Mg-doped Σ3 (112)[1-10] symmetric tilt grain boundary of fcc Rh, one solute atom per 0.71 nm² | r2SCAN meta-GGA (remark: not checked against measurements) | free-surface segregation energy from a substitutional site in bulk Rh (negative if bound) (solute left where the cleavage finds it) -0.40 eV
Mn at the coincidence interface of Rh(111) with Ti-terminated TiN(111), one solute atom per 1.00 nm², matched at 16:13 surface cells, rotated by 13.9°, TiN strained by -0.4% and -0.4% | r2SCAN meta-GGA (remark: not checked against measurements; an idealized interface, with no sites tried inside the TiN; the conductor would break within itself first) | free-surface segregation energy from a substitutional site in bulk Rh (negative if bound) (solute on the TiN fracture surface) 1.24 eV
Al at the Rh(111)/β-Si$_3$N$_4$(0001) coincidence interface, one solute atom per 1.56 nm², matched at 25:3 surface cells, rotated by 30°, Si3N4 strained by 2% and 2% | r2SCAN meta-GGA (remark: not checked against measurements; an idealized interface, with no sites tried inside the Si3N4; the host has moments that may be an artifact; includes a transfer of charge that parted faces wouldn't have) | free-surface segregation energy from a substitutional site in bulk Rh (negative if bound) (solute on the Si3N4 fracture surface) 2.05 eV
S at the Rh/TaN coincidence phase boundary, (111) plane of Rh against the N-terminated (0001) plane of WC-type TaN, one solute atom per 1.00 nm², matched at 16:13 surface cells, rotated by 13.9°, TaN strained by 1.5% and 1.5% | r2SCAN meta-GGA (remark: not checked against measurements; an idealized interface, with no sites tried inside the TaN; the fracture surfaces are metastable; the host has moments that may be an artifact) | free-surface segregation energy from a substitutional site in bulk Rh (negative if bound) (solute on the TaN fracture surface) -2.37 eV